Simulation summary

| formula | case | method | remark | result |
|---|---|---|---|---|
| S-decorated O vacancy near the interface of amorphous Al$_2$O$_3$ on amorphous InGaZnO$_4$ | 0.2 Å into the amorphous InGaZnO4 from interface 1 | DFT-HSE06 | one site in one model; the glass itself may hold the carrier; the passivant doesn't stay bonded at the defect; the defect moves or rebonds away from this site; includes a wider rearrangement of the stack; an unsure charge correction; its depth differs with its charge; this method missed its lab check | (+6/+4) charge transition level above the a-InGaZnO$_4$ VBM 2.08 eV |
| Ga_Si defect near the interface between amorphous SiO$_2$ and the amorphous InGaZnO$_4$ beneath it | 5.7 Å into the amorphous SiO2 from interface 2, at a site bonded to 4 O | DFT-HSE06 | one site in one model; a metastable level; this method missed its lab check | (0/-1) charge transition level above the a-InGaZnO$_4$ VBM 0.92 eV; separation between the amorphous InGaZnO$_4$ conduction-band edge and the 0/-1 trap level, E$_C$ − E$_t$ 1.71 eV; (0/-1) charge transition level above the a-SiO$_2$ VBM 1.70 eV; separation between the amorphous SiO$_2$ conduction-band edge and the 0/-1 trap level, E$_C$ − E$_t$ 5.77 eV |
| missing O atom with 2 H atoms added, near the boundary of amorphous HfO$_2$ on amorphous InGaZnO$_4$ | 2.0 Å into the amorphous InGaZnO4 from interface 2 | DFT-r2SCAN | one site in one model; one charge is only metastable; the glass itself may hold the carrier; the passivant doesn't stay bonded at the defect; the same calculation in HSE06 missed its lab check | (+4/+2) charge transition level above the a-InGaZnO$_4$ VBM 1.73 eV |